Computed values

We ran r2SCAN+rVV10 on a surface Ga atom (bonded to H and 3 N; 0.1 Å above the adsorbate-free surface's top heavy atom; one of 2 alike) beside reacted Si2H6 (split into H4Si2 (on N) and 2 × H (on Ga)) on clean GaN(10-10) slab (coverage 1.01 × 10¹⁴ cm⁻²) (remark: other products may be lower) and found that its Ga–H bond length is 1.55 Å, its smallest bond length d(Ga–N) is 1.94 Å and its longest Ga–N bond length is 2.04 Å.